bare TiN(100), reaction [C5H4N]* + MoCl5 → Cl* + [C5H4N]MoCl4* at a full inhibitor layer of pyridine (bound by pyridine → C5H4N* + ½ H2; 4.5 per nm²), less one molecule per cell,, 1.78 nm² cell | r2SCAN+rVV10 (remark: not checked against measurements; in the adsorbed product the ligand only bridges to the surface; other bonds change too) | final-state energy with products adsorbed, relative to reactants at infinite separation: -2.43 eV
gaseous NbOCl2, name: dichlorooxoniobium | ωB97M-V//ωB97X-D3(BJ) | energy of the relaxed cation relative to the cation at the neutral geometry: -0.39 eV
the gas-phase oxidative addition Ir(acac)(CO) + CH3CH2I → Ir(C2H5)(acac)I(CO), acac: acetylacetonate | ωB97X-D3(BJ) | activation entropy ΔS‡ at 298 K and 1 bar for the singlet pathway from isolated reactants: -180.8 J/(mol K) | ZPE contribution to ΔH‡ relative to the separated reactants on the singlet surface: -1.1 kJ/mol
CCHC* → CHC* + C* on Ru(10-15) | r2SCAN+rVV10//rev-vdW-DF2 (remark: the same calculation in rev-vdW-DF2 missed its lab check) | forward activation barrier from the adsorbed reactant: 0.79 eV
reaction Al(acac)* → Al* + acac* on Al-terminated θ-CuAl2(001), acac: acetylacetonate | harmonic transition-state theory on rev-vdW-DF2 (remark: this method missed its lab check on barriers; the surface itself rearranges; DFT didn't follow the whole path) | log10 of the rate constant of the forward reaction in s⁻¹ at 200 °C: 6.6 | log10 of the rate constant of the forward reaction in s⁻¹ at 300 °C: 7.8 | log10 of the rate constant of the forward reaction in s⁻¹ at 400 °C: 8.6 | lg(k_rev/s⁻¹) at 300 °C, site-normalised, unit coverages: 4.2
the reaction dmap* → CH3N(CH3)CH2C(CH3)O* + H* on Cu(111), dmap: 1-dimethylamino-2-propoxide | rev-vdW-DF2 (remark: not checked against measurements) | Δ_rE for separately adsorbed species: 0.72 eV
GaAs in F-43m, no. 216, N_As at the (110) APB, after in-plane sliding from the ideal configuration, defect charge 0, with respect to the same defect in the bulk | PBEsol on rescaled r2SCAN geometries (VASP) (remark: not checked against measurements; the reference site may not be converged) | site energy ΔE with a coordination shell of 1 As and 3 Ga, 1.1 Å from the central plane of the planar defect: 0.330 eV | site energy at 3.0 Å from the fault center with 4 Ga neighbors: -0.182 eV
cubic diamond (C), point defect Y_C, lowest-energy structure taken separately for each charge | r2SCAN (remark: the spin is unsure) | relaxation volume (charge state +1, electron reservoir at the VBM): 17.2 Å³ | relaxation volume (charge state +1, electron reservoir at the CBM): 18.0 Å³ | min. slope of formation energy vs. (001) biaxial tensile strain across orientational variants of the defect, q = +1, E_F = VBM: -882 meV/% | largest (most positive) strain derivative of the formation energy among defect orientations, (001) biaxial tension, charge state +1, Fermi level at the valence band maximum: -857 meV/% | strain sensitivity of the defect formation energy under [110] uniaxial tensile stress, signed minimum over orientations (q = +1, Fermi level at VBM): -585 meV/% | maximum strain derivative of the defect formation energy over orientations, uniaxial tension along [110], charge state +1, Fermi level at the VBM: -286 meV/%
amorphous SiO2 film surface with an areal OH density of 4.1/nm², inhibitor layer of 2,2,6,6-tetramethyl-3,5-heptanedione (enol) (bound by Hthd + OH* → C11H19O2* + H2O), 1.45 nm² periodic slab model | r2SCAN+rVV10 (remark: this method missed its lab check on layers' densities and losses; one patch of a glass that a learned potential made; the full layer is unfavourable at 200 °C and 100 Pa; the slab has a lower form) | saturation density of molecules, until sites are exhausted or further molecules bind over 0.6 eV more weakly than the first: 1.4 molecules per nm²
Ta2N in P-31m, no. 162, Al diffusing by the vacancy mechanism, substitutional on the Ta site, paired with V_Ta | r2SCAN (remark: not checked against measurements; activation energies built on it missed their lab check) | in-plane migration barrier, (001) plane: 3.51 eV | upper bound on the barrier to 3D long-range migration, E_m: 3.92 eV | energy of the highest solute–vacancy exchange transition state above the lowest-energy solute–vacancy pair: 0.84 eV
reaction Ni(iPr-dad)2* → Ni(CH3CH(CH3)NCHCHNC(CH3)CH3)(iPr-dad)* + H* on Ni/Si-terminated NiSi(111) precovered with 13.0 Si per nm², 1.54 nm² cell, iPr-dad: 1,4-diisopropyl-1,4-diazabutadiene | optB88-vdW//rev-vdW-DF2 (remark: the same calculation in rev-vdW-DF2 missed its lab check on clean surfaces' barriers; the search may have missed a lower arrangement of the layer) | forward activation barrier from the adsorbed reactant: 0.61 eV | transition-state level on the energy profile, with the gas-phase reactant as zero: -0.88 eV
sapphire (Al2O3), C_Al-H_i complex, charge +1, spin 1/2, about C1 symmetry, nucleus: O with 1 C at 1.40 Å and 1 Al at 1.99 Å, 1.4 Å from the atom with the most spin | HSE06 (remark: this charge is never the stable one) | atomic p spin population ρ_p (PAW sphere): 0.038 electrons
aqueous cleavage of the Si-Si bond of SiH2(OH)-SiH2CH3 (a cluster model of carbon-doped silicon) by F⁻, 3 additional explicit water molecules, 1 M etchant, associative mechanism | ωB97M-V/C-PCM//B3LYP-D4 (remark: this method missed its lab check; no saddle was found, so a constrained structure stands in for it) | Gibbs energy of activation Δ‡G for TS1 measured from the isolated reactants (formation of the Si-F bond, 25 °C): 46.0 kJ/mol
the gas-phase reaction TaI5 + NH3 → TaI4(NH2) + HI | ωB97M-V//PBE0-D3(BJ) (remark: not checked against measurements) | molar enthalpy of reaction, Δ_rH_m, at 298 K: 3.3 kJ/mol | ΔG_rxn at 298 K and 1 bar: 1 kJ/mol | ΔG_rxn at 500 K and 1 bar: -2 kJ/mol | ΔG_rxn at 700 K and 1 bar: -6 kJ/mol
a-InGaZnO4 (cooling rate 270 K/ps), O atom (of a hydroxyl; neighbours Zn at 2.09 Å (which has 4 O), In at 2.28 Å (6 O), In at 2.52 Å (6 O); H at 0.977 Å; 0.98 Å from the defect) at interstitial H (charge +1; as a hydroxyl; nearest metals Zn at 2.4 Å, Zn at 2.6 Å, In at 2.7 Å, Ga at 3.0 Å and In at 3.0 Å) | LAK ΔSCF on r2SCAN geometries (remark: a learned potential made the glass; includes a lasting rearrangement of the glass; without the cell's charged background, about 0.2 eV higher per unit of positive charge) | O 1s BE shift vs. mean O BE of the defect-free film: 0.97 eV
amorphous InZnO_x (In/Zn = 1/3), Zn atom (bonded to 4 O; 2.92 Å from the defect) at an O vacancy (charge 0; the missing O was bonded to 2 In and 2 Zn; nearest metals Zn at 1.6 Å, Zn at 1.8 Å, In at 1.9 Å, In at 2.8 Å and Zn at 2.9 Å) | r2SCAN (remark: not checked against measurements; a learned potential made the glass; with the core hole its sign may differ) | Zn 1s BE shift (initial state only) vs. mean Zn BE of the defect-free film: 0.25 eV | initial-state Zn 1s core-level binding energy shift relative to the same atom in the defect-free structure: 0.06 eV